Computed values

- rhombohedral CoNaOTe (R3m), (11-20) face, 6.5 Å slab: DFT (r2SCAN) (remark: doubtful: the cells may differ in a second way, such as a distortion that only some of them made, so their differences needn't come from the stated change) work function 4.06 eV
- monoclinic Ti2CSi (P21/m), (100) face, 14.0 Å slab: AM05 work function 3.28 eV